## Ir6 Ti5 V1 [#71], (001) surface plane, 12.1 Å thick film
PBEsol results
work function φ: 4.6 eV